Simulation summary

With rev-vdW-DF2, we obtain for Br in place of one Cu atom 3.6 Å below the Cu(100) surface (remark: this method missed its lab check on pure metals) a substitution energy (Br taken from gaseous HBr minus ½ H2, Cu returned to solid Cu) of 2.17 eV and a segregation energy (from the like site 5.4 Å deep, negative if this site is favored) of 0.09 eV.
Calculations on Al in place of one Si atom in the top plane of the Si-terminated C49-TiSi2(021) surface (axes a < c < b) with rev-vdW-DF2 (remark: this method missed its lab check on pure metals; the real surface would probably be partly covered by its own adatoms; metastable, as the impurity lies lower away from the site) yield a substitution energy (Al taken from solid Al, Si returned to solid Si) of 0.26 eV and a segregation energy (from the like site 5.4 Å deep, negative if this site is favored) of -0.09 eV.
With rev-vdW-DF2, we obtain for one Zr atom replacing one Si atom 0.5 Å under the Si-terminated (112) face of MoSi$_2$ in its tetragonal form (Zr relaxes off the site) (remark: this method missed its lab check on pure metals) a substitution energy (Zr taken from solid Zr, Si returned to solid Si) of -0.17 eV and a segregation energy (from the like site 4.4 Å deep, negative if this site is favored) of -1.39 eV.
Calculations on the Sc-terminated ScSi(010) surface with one Sc atom at 4.8 Å depth replaced by W (axes c < a < b) with rev-vdW-DF2 (remark: this method missed its lab check on pure metals; run without spin, though it may be magnetic) yield a substitution energy (W taken from solid W, Sc returned to solid Sc) of 2.02 eV.
Calculations on the Si-terminated TaSi$_2$(10$\bar{1}$2) surface with one Si atom at 1.9 Å depth replaced by Ag with rev-vdW-DF2 (remark: this method missed its lab check on pure metals) yield a substitution energy (Ag taken from solid Ag, Si returned to solid Si) of 2.42 eV and a segregation energy (from the like site 4.2 Å deep, negative if this site is favored) of 0.15 eV.
Calculations on a single In impurity on a lattice site in the uppermost plane of the stepped (10$\bar{1}$5) surface of Ru with BEEF-vdW on rescaled rev-vdW-DF2 geometries (remark: the same calculation in rev-vdW-DF2 missed its lab check on pure metals) yield a substitution energy (In taken from gaseous InH3 minus 3/2 H2, Ru returned to solid Ru) of -3.70 eV and a segregation energy (from the like site 3.9 Å deep, negative if this site is favored) of -2.60 eV.
Calculations on the Si-terminated PtSi(011) surface with one Si atom at 5.1 Å depth replaced by F (axes b < a < c) with BEEF-vdW on rescaled rev-vdW-DF2 geometries (remark: the same calculation in rev-vdW-DF2 missed its lab check on pure metals) yield a substitution energy (F taken from gaseous HF minus ½ H2, Si returned to solid Si) of 2.12 eV.
With rev-vdW-DF2, we obtain for substitutional Mg at a top-layer Si site of the Si-terminated NbSi$_2$(10$\bar{1}$2) surface (remark: this method missed its lab check on pure metals) a substitution energy (Mg taken from solid Mg, Si returned to solid Si) of 0.92 eV and a segregation energy (from the like site 4.1 Å deep, negative if this site is favored) of -0.66 eV.
With RPBE on rescaled rev-vdW-DF2 geometries, we obtain for one Sb atom replacing one Si atom 2.5 Å under the Si-terminated (112) face of WSi$_2$ in its tetragonal form (remark: the same calculation in rev-vdW-DF2 missed its lab check on pure metals; metastable, as a structure with a displaced host atom lies lower) a substitution energy (Sb taken from gaseous SbH3 minus 3/2 H2, Si returned to solid Si) of 1.34 eV and a segregation energy (from the like site 4.4 Å deep, negative if this site is favored) of 0.25 eV.
Calculations on Ag in place of one Si atom 4.6 Å below the Si-terminated NiSi2(111) surface with r2SCAN+rVV10 on rescaled rev-vdW-DF2 geometries (remark: the same calculation in rev-vdW-DF2 missed its lab check on pure metals) yield a substitution energy (Ag taken from solid Ag, Si returned to solid Si) of 0.70 eV.
Calculations on Rh(100) with one Rh atom 3.7 Å below the surface replaced by C (C relaxes off the site) with rev-vdW-DF2 (remark: this method missed its lab check on pure metals) yield a substitution energy (C taken from gaseous CH4 minus 2 H2, Rh returned to solid Rh) of 3.58 eV.
With rev-vdW-DF2, we obtain for the Ga_Al point defect in the uppermost plane of the Al-terminated (110) facet of γ-TiAl (indices of the four-atom cell) (remark: this method missed its lab check on pure metals) a substitution energy (Ga taken from gaseous GaH3 minus 3/2 H2, Al returned to solid Al) of -1.75 eV and a segregation energy (from the like site 5.5 Å deep, negative if this site is favored) of -0.10 eV.
With RPBE on rescaled rev-vdW-DF2 geometries, we obtain for Ir(111) with one Ir atom 2.2 Å below the surface replaced by Nb (remark: the same calculation in rev-vdW-DF2 missed its lab check on pure metals) a substitution energy (Nb taken from solid Nb, Ir returned to solid Ir) of -2.64 eV and a segregation energy (from the like site 4.4 Å deep, negative if this site is favored) of -0.61 eV.
Calculations on Sb in place of one Nb atom 4.6 Å below the Nb(110) surface with r2SCAN+rVV10 on rescaled rev-vdW-DF2 geometries (remark: the same calculation in rev-vdW-DF2 missed its lab check on pure metals) yield a substitution energy (Sb taken from gaseous SbH3 minus 3/2 H2, Nb returned to solid Nb) of -2.53 eV.
With rev-vdW-DF2, we obtain for S in place of one Co atom in the top plane of the ferromagnetic Co(0001) surface (remark: this method missed its lab check on pure metals) a substitution energy (S taken from gaseous H2S minus H2, Co returned to ferromagnetic solid Co) of -1.24 eV and a segregation energy (from the like site 4.0 Å deep, negative if this site is favored) of -1.74 eV.
With BEEF-vdW on rescaled rev-vdW-DF2 geometries, we obtain for As in place of one Pt atom 2.3 Å below the Pt(111) surface (remark: the same calculation in rev-vdW-DF2 missed its lab check on pure metals) a substitution energy (As taken from gaseous AsH3 minus 3/2 H2, Pt returned to solid Pt) of -1.21 eV and a segregation energy (from the like site 4.6 Å deep, negative if this site is favored) of -0.35 eV.